Compound, System, Theory, Remark, Result
"W (110), bare", "reaction SiH2(NEt2)2 → SiH2(NEt2)* + NEt2* (SiH2(NEt2)2 = bis(diethylamino)silane), 1.13 nm² supercell, gas pressure 10 Pa", transition-state theory on optB88-vdW//r²SCAN+rVV10, r2SCAN+rVV10 missed its lab check on sticking probabilities; crowded by its periodic images; with estimated vibrations, "common logarithm of the forward reaction rate coefficient (per second, from the adsorbed state) at 250 °C 10.7"
amorphous HfO2 with 6.7 OH/nm², "reaction [C2H3O2]* + HfCp2Cl2 → Cl* + [C2H3O2]Hf(C5H5)2Cl* (HfCp2Cl2 = dichlorobis(cyclopentadienyl)hafnium) at a full inhibitor layer of acetic acid (bound by AcOH + OH* → C2H3O2* + H2O; 6.7 per nm²), less one molecule per cell,, 1.19 nm² supercell, gas pressure 10 Pa", transition-state theory on rev-vdW-DF2//r²SCAN+rVV10, not checked against measurements; an unconfirmed saddle; one patch of a glass that a learned potential made; with estimated vibrations, "common logarithm of the forward reaction rate coefficient (per second, from the adsorbed state) at 250 °C 0.3"
a-Si3N4 slab terminated by NH2 (4.3 nm⁻²) and NH (4.3 nm⁻²), "reaction RuO4 → RuO4* (in which the surface's Si-N bond parts) at a full inhibitor layer of trichloro(propyl)silane (bound by Si(nPr)Cl3 + H* → SiC3H7Cl2* + HCl; 2.6 per nm²), 1.16 nm² supercell, gas pressure 10 Pa", transition-state theory on rev-vdW-DF2//r²SCAN+rVV10, "not checked against measurements; from a constrained structure, not a true saddle; its edge-sharing tetrahedra may be unusually reactive; its electronic state is in doubt; one patch of a glass that a learned potential made; the slab has a lower form; with estimated vibrations", "common logarithm of the forward reaction rate coefficient (per second, from the adsorbed state) at 250 °C -27.3"
methyl-functionalized amorphous SiO2 (model of SiOCH) with 2.8 Si-CH3/nm² and 1.4 OH/nm², "reaction [CHO2]* + Ru(tmm)(CO)3 → [CHO2]Ru(tmm)(CO)2* + CO (Ru(tmm)(CO)3 = tricarbonyl(trimethylenemethane)ruthenium) at a full inhibitor layer of HCOOH (bound by HCOOH + OH* → CHO2* + H2O; 1.4 per nm²), 1.45 nm² supercell, gas pressure 10 Pa", transition-state theory on HSE06-D3(BJ)//r²SCAN+rVV10, not checked against measurements; an unconfirmed saddle; one patch of a glass that a learned potential made; the slab may have a lower form; with estimated vibrations, "common logarithm of the forward reaction rate coefficient (per second, from the adsorbed state) at 250 °C -5.9"
"Ru (0001), bare", "reaction [C2H5S]* + Ru(EtCp)2 → EtCp* + [C2H5S]Ru(EtCp) (Ru(EtCp)2 = bis(ethylcyclopentadienyl)ruthenium) at a full inhibitor layer of ethanethiol (bound by EtSH → C2H5S* + ½ H2; 6.3 per nm²), 1.57 nm² supercell, gas pressure 10 Pa", transition-state theory on rev-vdW-DF2//r²SCAN+rVV10, "not checked against measurements; a structure isn't fully relaxed; an inhibitor lifts off the surface, over an unknown barrier; from a constrained structure, not a true saddle; with estimated vibrations", "common logarithm of the forward reaction rate coefficient (per second, from the adsorbed state) at 250 °C -41.7"
"Cu (111), bare", "reaction MoO2Cl2 → MoO2Cl* + Cl* at a full inhibitor layer of acetylacetone (enol) (bound by Hacac → C5H7O2* + ½ H2; 2.7 per nm²), less one molecule per cell,, 1.48 nm² supercell, gas pressure 10 Pa", transition-state theory on optB88-vdW//r²SCAN+rVV10, "not checked against measurements; from a constrained structure, not a true saddle; the inhibitors move aside, over an unknown barrier; with estimated vibrations", "common logarithm of the forward reaction rate coefficient (per second, from the adsorbed state) at 400 °C 13.1"
amorphous Al2O3 with 7.2 OH/nm², "reaction O-[C3H9Si]* + GaCl3 → O-GaCl2* + [C3H9Si]Cl at a full inhibitor layer of (dimethylamino)trimethylsilane (bound by SiMe3(NMe2) + H* → SiC3H9* + C2H7N; 2.7 per nm²), 1.11 nm² supercell, gas pressure 10 Pa", transition-state theory on ωB97M-V//r²SCAN+rVV10, not checked against measurements; one patch of a glass that a learned potential made; the slab has a lower form; with estimated vibrations, "common logarithm of the forward reaction rate coefficient (per second, from the adsorbed state) at 250 °C -2.9"